{"formula": "Si", "case": "Al–In defect pair (Al_Si–In_Si), charge -1, spin 1/2, about C3v symmetry, nucleus: Si with 3 Si at 2.33 to 2.34 Å and 1 In at 2.52 Å, 4.17 Å from the atom with the most spin, mean of 3 alike", "xc": "HSE06", "net spin on the atom (in its Voronoi cell) [electrons]": 0.032, "net s spin on the atom (in its PAW sphere) [electrons]": 0.001, "net p spin on the atom (in its PAW sphere) [electrons]": 0.009, "net d spin on the atom (in its PAW sphere) [electrons]": 0.002}
{"formula": "3C-SiC", "sg": "F-43m", "case": "F on C's site, 3C polytype, charge +2, spin 1/2, about C3v symmetry, nucleus: F with 1 Si at 1.82 Å, part of the defect, 2.35 Å from the atom with the most spin", "xc": "r²SCAN on HSE06 geometries", "remark": "probably depends on the cell's size", "net spin on the atom (in its Voronoi cell) [electrons]": 0.046}